Computed values

## gaseous Sb(SH)2⁻, singlet, anion of: bis(sulfanyl)antimony
ωB97X-D3(BJ) results
Sb-S distance (center to ligand): 2.456 Å
S-Sb-S angle: 100 degrees